HSE06 with spin–orbit coupling predicts that electrons in TiSn7O16 in Immm has a thermoelectric power at 900 K and a carrier density of 1e+18 cm⁻³ of -480 μV/K, a thermoelectric power at 900 K and a carrier density of 1e+19 cm⁻³ of -286 μV/K and a thermoelectric power at 900 K and a carrier density of 1e+20 cm⁻³ of -120 μV/K.
r²SCAN with spin–orbit coupling predicts that electrons in Ba2LuNbO6 in Fm-3m has a thermoelectric power at 900 K and a carrier density of 1e+18 cm⁻³ of -774 μV/K, a thermoelectric power at 900 K and a carrier density of 1e+19 cm⁻³ of -576 μV/K, a thermoelectric power at 900 K and a carrier density of 1e+20 cm⁻³ of -378 μV/K and a thermoelectric power at 900 K and a carrier density of 1e+21 cm⁻³ of -182 μV/K.